Calculated properties

We ran vdW-DF-cx on SbIr7 (space group Fm-3m) and found that its density of electronic states g(E) within roughly 0.4 eV on either side of the Fermi level is 0.746 states/eV per atom.

When tetragonal SnPt2Ca5 (space group I4/mcm) (in the unit cell of Sr5Pt2Sn) is calculated with HSE06, the theoretical E_gap is 0.00 eV.

When V5Al2C3 (space group R-3m) (+4.5% shear strain between [1-100] and [11-20]) is calculated with HISS, the theoretical E_gap is 0.00 eV.

We ran HSE06 on triclinic GaIn2Zn2Ge (space group P1) and found that its density of electronic states g(E) within roughly 0.4 eV on either side of the Fermi level is 0.302 states/eV per atom.

We ran MACE-MPA-0+D3(BJ) (machine-learned potential) on monoclinic C5H3Cl2HgI2P (space group C2/c) and found that its VRH shear modulus G is 3.67 GPa, its polycrystalline Young's modulus (Hill) is 9.71 GPa and its Voigt-Reuss-Hill Poisson ratio ν_VRH is 0.325.

We ran SevenNet-l3i5 (machine-learned potential) on CdHfF6 (space group P3) and found that its VRH shear modulus G is 5.25 GPa, its polycrystalline Young's modulus (Hill) is 13.98 GPa, its ω_max(Γ) of the simulation cell is 650.4 1/cm, its E − E(R-3 ordering) is 79.88 meV per atom and its Voigt-Reuss-Hill Poisson ratio ν_VRH is 0.332.

When monoclinic Pt2SnSe6 (space group C2/m) (uniaxial [010] strain of -1%) is calculated with PET-MAD-S 1.6+D3(BJ) (machine-learned potential), the V/N is 23.3 Å3/atom.

We ran r2SCAN on orthorhombic Ru5Mo (space group Cmmm) ((001) plane strained biaxially by +1%) and found that its length of lattice vector a is 3.850 Å, its lattice parameter b is 11.63 Å, its c-axis lattice parameter is 3.769 Å, its density is 11.84 g/cc, its mean NN distance is 2.676 Å and its distance from ruthenium to the closest atom in its first coordination shell is 2.667 Å.

We ran PBEsol on rhombohedral Sc8AsP3Te4 (space group R-3m) (remark: without LO-TO splitting) and found that its ω_max(Γ) is 336 1/cm.

When monoclinic BiCd2Ag3O6 (space group C2/m) is calculated with PBEsol, the ΔEf is -0.69 eV/atom.

We ran SG4 on monoclinic BaSbAs2 (space group C2/m) and found that its ΔEf is -0.61 eV/atom.

We ran SevenNet-0 (machine-learned potential) on CsH3Cd2S2O10 (space group C2/m) (remark: doubtful: it relaxed to a cell whose proportions differ from the given one's by over 8%; without LO-TO splitting) and found that its ω_max(Γ) is 3774 1/cm.

We ran PBEsol on trigonal Pd2MgSrSi2 (space group P-3m1) and found that its density of electronic states g(E) within roughly 0.2 eV on either side of the Fermi level is 0.421 states/eV per atom.

We ran PET-OMat-S (machine-learned potential) on orthorhombic Y3LaAs4 (space group Cmmm) and found that its frequency of the lowest Γ-point optical mode (negative values denote imaginary frequencies) is 84.27 1/cm.

When tetragonal TiTaBa2O6 (space group P4/mmm) is calculated with HSE06, the ΔEf is -3.11 eV/atom.

When cubic Mn6Zr2B (space group Fm-3m) (120-degree spin ordering) is calculated with PBEsol, the net spin moment is 0.00 μ_B/atom.

When orthorhombic InGaPAs (space group Pmm2) is calculated with PBEsol, the V/N is 23.9 Å3/atom.

When monoclinic CrHf2Si2 (space group C2/m) (FM state) is calculated with PBEsol, the density of electronic states g(E) within roughly 0.4 eV on either side of the Fermi level is 0.664 states/eV per atom, the spin polarisation of the electronic states near the Fermi level is 11.13 % and the maximum local spin moment is 0.749 μ_B.

We ran PBEsol on Cr2TaNbC4 (space group Imma) (Imma order with 62% unlike pairs) (remark: not the ground state) and found that its density of electronic states g(E) within roughly 0.4 eV on either side of the Fermi level is 0.626 states/eV per atom, its spin polarisation of the electronic states near the Fermi level is 35.23 %, its VRH shear modulus G is 179.1 GPa, its polycrystalline Young's modulus (Hill) is 440.6 GPa, its ω_max(Γ) of the simulation cell is 821.8 1/cm and its maximum local spin moment is 1.687 μ_B.

When cubic AlIrZrCa (space group F-43m) is calculated with PBEsol, the ΔEf is -0.49 eV/atom.

We ran LDA on Hf4C3S (space group Cmmm) (remark: doubtful: it includes the strain energy of another functional's geometry) and found that its ΔEf is -1.14 eV/atom.

When monoclinic CBr3F3Ge (space group C2/m) (P = 3 GPa) is calculated with rVV10 (remark: doubtful), the hole conductivity effective mass (directional harmonic mean) is 1.557 mₑ.

We ran PBEsol on monoclinic Al4NP2As (space group Pm) (in the unit cell of Ga4NP2As) (remark: doubtful: the result may have an error that comes from the set-up or the analysis) and found that its average distance from the Al site to the atoms in its nearest-neighbour shell is 2.238 Å.

We ran EAM (force field) on cubic Pd7Co (space group Fm-3m) and found that its compression modulus is 202 GPa.